Calculations on V_O in a-In-Ga-Zn-O (In:Ga:Zn = 2:1:2) (simulation cell of 161 atoms, sample ID 6) with HSE06 (relaxed in HSE06) + transition-state theory with r2SCAN prefactors (remark: a learned potential made the glass; not checked against measurements; corrected for the glass's own relaxation) yield a log10 of the diffusivity's Arrhenius prefactor in cm²/s (charge +2, 100 to 400 °C) of -2.1.